Simulation summary

hybrid DFT (HSE06) predicts that an O interstitial defect (Oᵢ) in β-trisilicon tetranitride (charge-state-specific ground-state geometry) (remark: the supercell may bias an open shell's anisotropy; not checked against measurements) has a change in formation energy at a hydrostatic volume change of +1.5% (charge +1, Fermi level at the valence band top) of -250 meV, a change in formation energy at +2% biaxial strain in the (001) plane (charge +1, Fermi level at the valence band top) of -791 meV and a change in formation energy at +1% strain under uniaxial stress along [100] in the most favourable orientation (charge +1, Fermi level at the valence band top) of -167 meV.